Calculated properties

We ran HSE06 on In on Ga's site next to Si on Ga's site in β-Ga2O3 in C2/m (remark: shallow levels aren't counted) and found that its only stable charge state is 1 e. We ran HSE06 on the complex formed by K at the Sn position and F at the O position in α-OSn (remark: shallow levels aren't counted) and found that its only stable charge state is 0 e. We ran HSE06 on Sn at the Ga position in GaN (remark: shallow levels aren't counted) and found that its only stable charge state is 1 e. We ran HSE06 on Si on Sb's site next to Te on Sb's site in zinc-blende GaSb in F-43m (remark: shallow levels aren't counted) and found that its only stable charge state is 0 e.